Simulation summary

## MoSSe, sheet
PBE results
conduction band minimum below the vacuum level: 4.09 eV

## In₂SbBi (#160), (112̄0) surface plane, 4.8 Å thick layer
HSE06 results
conduction band minimum below the vacuum level: 3.52 eV

## wurtzite CdS (#186), (101̄0) surface plane, 3.6 Å thick layer
PBE+D3(BJ) results
conduction band minimum below the vacuum level: 3.59 eV
experiment: CdS (P63mc): electron affinity 4.5 eV (approximate value)

## BiSbSe2Te (C2/m), sheet, 1 layer
PBE0@PBE results
conduction band minimum below the vacuum level: 4.21 eV

## Bi₂Se₃ (#62), (100) surface plane, 17.5 Å thick layer
r2SCAN results
conduction band minimum below the vacuum level: 4.23 eV

## ordered Mg₀.₇₅Zn₀.₂₅O (#156), (112̄0) surface plane, 6.4 Å thick layer
revPBE results
conduction band minimum below the vacuum level: 2.31 eV

## rock-salt AgCl, (001) surface plane, 16.9 Å thick layer
PBEsol results
conduction band minimum below the vacuum level: 4.37 eV
experiment: AgCl (Fm-3m): electron affinity 3 eV

## LiNH₂O₃ (#14), free-standing 2D crystal, 1L
HSE06@PBE results
conduction band minimum below the vacuum level: 3.03 eV

## HfSn₂Se₆ (#12), free-standing 2D crystal, N = 2 layers
HSE06@PBE results
conduction band minimum below the vacuum level: 5.36 eV

## ordered TaAs₀.₅P₀.₅ (#187), (112̄0) surface plane, 6.6 Å thick layer
r2SCAN results
conduction band minimum below the vacuum level: 4.44 eV

## α-SnO (P4/nmm), sheet, 1 layer
r²SCAN+rVV10 results
conduction band minimum below the vacuum level: 2.44 eV
experiment: SnO (P4/nmm): electron affinity 3.8 eV (printed film about 4 nm thick, UPS)

## Sn₃SeTe₂ (#164), (112̄0) surface plane, 8.9 Å thick layer
LDA results
conduction band minimum below the vacuum level: 4.26 eV